Simulation summary

With DFT-r2SCAN, we obtain for interstitial H near the interface of amorphous Al2O3 on β-Ga2O3(-201) (0.0 Å into the β-Ga2O3 from interface 2, bonded to 1 O at charge +1, bonded to 1 Ga at charge -1) (remark: one site in one model; a metastable level in HSE06; the H stays a proton, with its electrons on the stack's own atoms; its depth differs with its charge; the same calculation in HSE06 missed its lab check) an ε(0/-1) − E_VBM(β-Ga2O3) of 1.99 eV.